Computed values

| Crystal | Symmetry | Case | Method | Magnetic moment per atom [μ_B/atom] |
|---|---|---|---|---|
| Mn1 Se8 W3 | R-3m | - | DFT-LDA | 0.19 |
| Al1 Au6 Ru1 | P4/mmm | - | r²SCAN | 0.00 |
| Li1 Ni5 | P-62m | - | GGA-PBEsol | 0.41 |
| Eu1 Ge1 Li2 S4 | I-42m | +1.5% (100) biaxial strain, out-of-plane dimension fixed | M05-2X | 0.88 |